[revTPSS] InGaAlAs3 [P3m1], (11-20) surface, 6.2 Å film (remark: doubtful: it includes the strain energy of another functional's geometry): surface energy = 0.6 J/m2
[PBE+D3(BJ)] wurtzite AlN [P63mc], (10-10) surface, 13.5 Å film (remark: doubtful: it includes the strain energy of another functional's geometry): surface energy = 2.6 J/m2